Simulation summary

Within r2SCAN, Y-site Bi (Bi(Y)) in cubic yttrium(III) oxide [Ia-3] (6-fold O-coordinated Y site, mean distance 2.28 Å, total magnetic moment 1 μB for q = +1 and 0 μB for q = 0) (remark: one charge is never the lowest (negative U); this method missed its lab check) is found to have a (+/0) donor level above the valence band of 1.01 eV and a (+/0) donor level below the conduction band of 3.66 eV.